DFT results

r2SCAN+rVV10 gives a short-circuited Ru(0001)/HfO₂(111)/Ru(0001) capacitor with a polar Pca2_1 film (6 cation planes thick, hcp Ru strained to fit the film, abrupt single-domain model, polarization counted from cubic fluorite, with 1/2 O added for each outermost cation at its top interface, polarized away from the top interface, at the interface that the polarization points away from) (remark: not checked against measurements) an area-normalised count of contacts from film oxygen to electrode ruthenium of 22.3 per nm², a length of the shortest contact between oxygen in the film and ruthenium in the electrode of 1.99 Å, a mean contact distance between the film's oxygen and the electrode's ruthenium atoms of 2.15 Å, an area-normalised count of contacts from film hafnium to electrode ruthenium of 24.5 per nm², a length of the shortest contact between hafnium in the film and ruthenium in the electrode of 3.14 Å and a mean contact distance between the film's hafnium and the electrode's ruthenium atoms of 3.57 Å.
r2SCAN+rVV10 gives a shorted capacitor of tetragonal (P42/nmc) Hf0.5Zr0.5O2 (100) between O-ended RuO2(100) electrodes (8 cation planes thick, ordered alloy, clamped to the polar phase's lattice, pseudocubic indices, fourfold axis in the plane along the polar phase's long axis, rutile RuO2 strained to fit the film, abrupt single-domain model, at the wider of its two interfaces) (remark: not checked against measurements; an electrode reconstructed; the film reconstructed here) an area-normalised count of contacts from film oxygen to electrode ruthenium of 7.6 per nm², a length of the shortest contact between oxygen in the film and ruthenium in the electrode of 1.94 Å, a mean contact distance between the film's oxygen and the electrode's ruthenium atoms of 1.98 Å, an area-normalised count of contacts from film zirconium to electrode oxygen of 3.8 per nm², a length of the shortest contact between zirconium in the film and oxygen in the electrode of 2.04 Å and a mean contact distance between the film's zirconium and the electrode's oxygen atoms of 2.13 Å.